First-principles data

bare C54-TiSi2(001), surface Ti atom (bonded to 7 Si, and to O of the adsorbate; level with the adsorbate-free surface's top heavy atom) beside intact adsorbed acetone, coverage 0.64 per nm²
functional: r²SCAN on r²SCAN+rVV10 geometries
remark: the thin slab distorts; the surface is metastable, as it has a lower form
Bader charge of Ti (ground state): 1.30 e
Bader charge of Ti (with the core hole, counting its charge): 0.90 e

TiO$_{2}$(101) (anatase, clean surface), surface Ti atom (bonded to 5 O, and to O of the adsorbate; 0.7 Å below the adsorbate-free surface's top heavy atom) beside the adsorbed product of the step MoO2Cl2 → MoO2Cl* + Cl*, θ = 0.86 nm⁻²
functional: r²SCAN on r²SCAN+rVV10 geometries
remark: the product may have lower forms
Bader charge of Ti (ground state): 2.31 e
Bader charge of Ti (with the core hole, counting its charge): 2.11 e

O-terminated TiN(111) (1 ML of O on the sites of the next N layer, with H on one third of the O atoms), surface Ti atom (bonded to 2 O and 3 N, and to O of the adsorbate; 1.1 Å below the adsorbate-free surface's top heavy atom; one of 3 alike) beside reacted OH (split into O (on Ti) and H2O (with OH from the slab, with no bond to the surface)), θ = 1.08 nm⁻²
functional: r²SCAN on r²SCAN+rVV10 geometries
remark: an idealized termination; other products may be lower
Bader charge of Ti (ground state): 2.04 e
Bader charge of Ti (with the core hole, counting its charge): 1.66 e

TiN(001)/a-HfO$_{2}$/TiN(001) MIM structure with 5.2 added oxygen atoms per nm², Ti atom (bonded to 2 O at 1.95 to 2.00 Å and 4 N at 1.98 to 2.42 Å; 0.6 Å outside the electrode's outer plane) in a stack
functional: r2SCAN
remark: one small model of the interface; the stack has a lower, rebuilt form
Bader charge of Ti (ground state): 2.09 e

NH$_{2}$/NH-terminated a-Si$_{3}$N$_{4}$ (4.3 NH$_{2}$ nm⁻², 4.3 NH nm⁻²), Ti atom (bonded to 4 N, and to N of the surface) of intact adsorbed Ti(NMe2)4, θ = 0.86 nm⁻²
functional: r²SCAN on r²SCAN+rVV10 geometries
remark: one small patch, and a learned potential made the glass; the surface is metastable, as it has a lower form; partly dissociated, with a bond stretched by over 18%; a bond of the surface opens
Bader charge of Ti (ground state): 2.02 e